Computed values

| formula | symmetry | system | functional | result |
|---|---|---|---|---|
| ZnSiN2 | P-42c, No. 112 | - | hybrid DFT (HSE06) | calculated least direct gap 4.41 eV; density 4.94 g/cm³; energy above competing phases 69 meV/atom |
| Rb2Os2O9 | C2/m | - | DFT (r2SCAN) | volume 17.6 Å³/atom |
| LiVMoO6 | P21/m, No. 11 | - | hybrid DFT (HSE06) | calculated band gap 4.09 eV |
| In11Si12AsSe36 | P321, No. 150 | - | HSE06+D3 | net moment 0.00 μB/atom |
| MgMo2O7 | C2/c, No. 15 | neutral missing O atom, O-rich | DFT (r2SCAN) | defect formation energy 4.29 eV |
| CaBiCoSc2I4 | R3m, No. 160 | - | hybrid DFT (HSE06) | calculated least direct gap 1.47 eV; calculated band gap with spin-orbit coupling 1.08 eV |
| ordered W0.25Mo0.75N | Cmc21, No. 36 | (110) facet | DFT (r2SCAN) | surface energy 2.37 J/m2 |
| VBO4 | I41/amd, No. 141 | - | DD-r2SCANH | excess of the least direct gap over the band gap by DD-r2SCANH 0.03 eV |